{"formula": "MgSiO3 post-perovskite", "sg": "Cmcm", "xc": "DFT (r2SCAN)", "median energy of the optical transitions [eV]": 14.44}
{"formula": "Te2O3F2", "sg": "P-1", "case": "+3.6% uniaxial deformation along [100], cell otherwise fixed", "xc": "r2SCAN+D3(BJ)", "median energy of the optical transitions [eV]": 7.404, "energy relative to the unstrained cell [meV/atom]": 1.626, "uniaxial stress, positive in tension [GPa]": 1.482}
{"formula": "MgLi2SiS4", "sg": "Aem2", "xc": "DFT (r2SCAN)", "median energy of the optical transitions [eV]": 6.805, "energy relative to the I-42m order [meV/atom]": 160.3}
{"formula": "MgHg3Se2Te2", "sg": "Cmm2", "case": "lattice fixed to that of MgCd3Se2Te2", "xc": "mBJ", "median energy of the optical transitions [eV]": 3.865}
{"formula": "Y2TaNbO8", "sg": "P2", "case": "on the lattice of In2TaNbO8", "xc": "DFT (r2SCAN)", "median energy of the optical transitions [eV]": 8.946}
{"formula": "Fr2KGaCl6", "sg": "Fm-3m", "xc": "AK13", "median energy of the optical transitions [eV]": 12.92}
{"formula": "ST12 Ge", "case": "(100)-plane biaxial strain: +1.5%", "xc": "DFT (LDA)", "median energy of the optical transitions [eV]": 1.972, "energy relative to the unstrained cell [meV/atom]": 3.924, "mean in-plane stress, positive in tension [GPa]": 2.056}
{"formula": "CsGaSe2", "sg": "Immm", "case": "under an applied pressure of 8 GPa", "xc": "DFT (r2SCAN)", "median energy of the optical transitions [eV]": 6.431}
{"formula": "α-PbO2-type SnO2", "sg": "Pbcn", "case": "+1.2% uniaxial strain along [001]", "xc": "TASK", "median energy of the optical transitions [eV]": 11.23}
{"formula": "N", "sg": "Immm", "xc": "HSE06+BSE", "median energy of the optical transitions [eV]": 11.64}
{"formula": "Y2S2Te", "sg": "I4/mmm", "case": "on the lattice of Bi2S2Te", "xc": "DFT (r2SCAN)", "median energy of the optical transitions [eV]": 4.134}
{"formula": "AgInTe2", "sg": "Pca21", "xc": "hybrid DFT (HSE06)", "median energy of the optical transitions [eV]": 3.601}
{"formula": "Sc4P2SbAsO16", "sg": "Immm", "case": "+1.2% strain applied along the [010] axis", "xc": "DFT (r2SCAN)", "median energy of the optical transitions [eV]": 9.231, "energy relative to the unstrained cell [meV/atom]": 1.373, "uniaxial stress, positive in tension [GPa]": 3.962}
{"formula": "MgTiF6", "sg": "P-31c", "xc": "DFT (PBEsol)", "median energy of the optical transitions [eV]": 9.285}
{"formula": "LaBiIn2O6", "sg": "Pmn21", "xc": "DFT (r2SCAN)", "median energy of the optical transitions [eV]": 7.216}
{"formula": "NaScW2O8", "sg": "P-3m1", "xc": "DFT (r2SCAN)", "median energy of the optical transitions [eV]": 8.226}
{"formula": "Y2Ga4ScAlN8", "sg": "Amm2", "case": "-3% strain applied along the [001] axis", "xc": "DFT (r2SCAN)", "median energy of the optical transitions [eV]": 6.444}
{"formula": "Kr", "sg": "Fm-3m", "case": "under an applied pressure of 6 GPa", "xc": "rVV10", "median energy of the optical transitions [eV]": 12.11}
{"formula": "Rb2PbCd2Se4", "sg": "C2/m", "case": "under an applied pressure of 6 GPa", "xc": "TASK", "median energy of the optical transitions [eV]": 6.056}
{"formula": "AgInS2O8", "sg": "C2/m", "xc": "DFT (PBEsol)", "median energy of the optical transitions [eV]": 10.11}
{"formula": "hexagonal LiO", "sg": "P63/mmc", "case": "-0.75% strain applied along the [1-100] axis", "xc": "DFT (r2SCAN)", "median energy of the optical transitions [eV]": 10.49, "energy relative to the unstrained cell [meV/atom]": 0.428, "uniaxial stress, positive in tension [GPa]": -1.312}
{"formula": "CaPb2O5", "sg": "P-1", "xc": "MGGAC", "median energy of the optical transitions [eV]": 6.000}
{"formula": "Cd3S2Se", "sg": "P63mc", "case": "at 2 GPa", "xc": "G0W0+BSE", "median energy of the optical transitions [eV]": 4.885}
{"formula": "Bi3GaS3Te3", "sg": "Pm", "case": "+2.4% biaxial strain in the (001) plane", "xc": "DFT (r2SCAN)", "median energy of the optical transitions [eV]": 3.060}
{"formula": "LaSO", "sg": "Cmce", "xc": "r2SCAN+rVV10", "median energy of the optical transitions [eV]": 7.266}
{"formula": "MgCu2SiTe3S", "sg": "Pc", "xc": "DFT (PBEsol)", "median energy of the optical transitions [eV]": 3.841}
{"formula": "CsAgCdSe2", "sg": "I-4m2", "case": "lattice fixed to that of CsAgCdTe2", "xc": "mBJ", "median energy of the optical transitions [eV]": 5.845}
{"formula": "3R-AgAlO2", "case": "-1.5% strain applied along the [11-20] axis", "xc": "DFT (r2SCAN)", "median energy of the optical transitions [eV]": 5.381, "energy relative to the unstrained cell [meV/atom]": 2.442, "uniaxial stress, positive in tension [GPa]": -4.610}
{"formula": "ZnCN2", "sg": "R-3m", "xc": "TM", "median energy of the optical transitions [eV]": 6.818}
{"formula": "LaHfSbO6", "sg": "P312", "case": "(11-20)-plane biaxial strain: +0.5%", "xc": "DFT (PBEsol)", "median energy of the optical transitions [eV]": 8.416, "energy relative to the unstrained cell [meV/atom]": 0.320, "mean in-plane stress, positive in tension [GPa]": 0.927}
{"formula": "cubic antiperovskite Ca3GeO", "sg": "Pm-3m", "case": "at 4 GPa", "xc": "r2SCAN-L", "median energy of the optical transitions [eV]": 2.181}
{"formula": "Ba2Mg2SiGe", "sg": "Pmc21", "xc": "AK13", "median energy of the optical transitions [eV]": 2.704}